First-principles data

CoLiKO3 (#63) by r2SCAN+U -> electron effective mass for density of states calculations 3.6 m₀, effective DOS Nc (T = 300 K) 1.7e+20 cm⁻³, energy offset of the next same-spin conduction band 1.21 eV, mh* 7.4 m₀, mdh* 13 m₀, VB effective density of states at 300 K 1.2e+21 cm⁻³
alluaudite-type KCu4As3O12 by r²SCAN -> electron effective mass for density of states calculations 11 m₀, effective DOS Nc (T = 300 K) 8.8e+20 cm⁻³, energy offset of the next same-spin conduction band 0.00 eV, mh* 5.0 m₀, mdh* 5.0 m₀, VB effective density of states at 300 K 2.8e+20 cm⁻³